Crystal & Case & Method & Remark & Binding energy of occupied level 6 (counted from the highest, with levels of like energy grouped) [eV] \\
\hline
gaseous GeHF & name: fluorogermylene & G0W0@ωB97X-D3(BJ)//ωB97X-D3(BJ) & not checked against measurements & 35.7 \\